At the r2SCAN+rVV10 level, NaIrTe2 (R-3m) shows a mass density of 7.79 g/cm^3, an energy relative to competing phases of 67 meV per atom and a cohesive energy of 3.97 eV atom⁻¹.
According to r2SCAN+rVV10, Sn2BiSe3Br (P4/mmm, tetragonal) has a calculated band-gap energy of 0.00 eV.
According to r2SCAN+rVV10, PbTl3Cl5 (P212121, orthorhombic) has a net magnetic moment μ of 0.00 μB/atom.
At the r2SCAN, from the optical spectrum level, Re3VZr2 (R-3m, rhombohedral) (wavelength: 633, thickness: 10) shows a Drude plasma energy ħω_p of 4.41 eV.